First-principles data

According to r²SCAN+rVV10, ethanol adsorbed on methylated amorphous SiO2 (a model of SiOCH), with 2.8 Si-CH3 and 1.4 OH per nm² (1.45 nm² cell) (remark: not checked against measurements; one patch of a glass that a learned potential made; the slab may have a lower form) has a molecular adsorption energy (negative if bound) of -0.77 eV.